{"compound": "c-BAs", "system": "arsenic-site antimony (Sb_As), charge-neutral", "method": "hybrid DFT (HSE06)", "Sb–B distance to the 4 nearest B neighbors [Å]": 2.19, "Sb–B bond-stretching force constant (4 nearest B neighbours) [eV/Å²]": 10.6}